First-principles data

With r2SCAN+D3(BJ), we obtain for Pt3PdSe8 (space group C2/m, #12) an energy relative to the R-3m order of 0.118 meV/atom.
Calculations on Ag3P11 (space group Cm, #8) (-4.5% biaxial strain in the (001) plane, other dimensions held) with PBEsol yield a hole mass (harmonic mean over directions) of 0.291 m_e, an energy relative to the unstrained cell of 44.58 meV/atom and a mean in-plane stress, positive in tension of -8.694 GPa.
Calculations on Mn5Sn2Si (space group Cmmm, #65) with BEEF-vdW yield a spin polarisation near the Fermi level of -44.15 % and a largest spin moment on one atom of 2.725 μB.
Experimentally, unstrained Mn0.50Zn0.50 (alloy, β1, CsCl type, Pm-3m) has an ordered moment of 3.4 μB (for Mn, canted, total Mn moment, neutron diffraction). With LDA, we obtain for MnZn (space group P4/mmm) (on the lattice of MnAl) a density of states within about 0.2 eV of the Fermi level of 0.819 states/eV per atom, a mean Fermi velocity of 3.700 10⁵ m/s, a spin polarisation near the Fermi level of -46.68 % and a largest spin moment on one atom of 2.834 μB.
With r2SCAN+rVV10, we obtain for TaNb2VN4 (space group Pmm2, #25) (+2% biaxial strain in the (001) plane) an energy relative to the unstrained cell of 18.79 meV/atom and a mean in-plane stress, positive in tension of 14.41 GPa.
With SCAN, we obtain for MgSn3Se3Te (space group Pmm2, #25) a volume of 27.3 Å³/atom.
Calculations on MgCd3Te4 (space group Pm-3m) with rMS-RPBEl yield a density of states within about 0.2 eV of the Fermi level of 0.455 states/eV per atom.
With r2SCAN+rVV10, we obtain for Y3CoTe (space group P21/m, #11) a density of states within about 0.2 eV of the Fermi level of 0.634 states/eV per atom.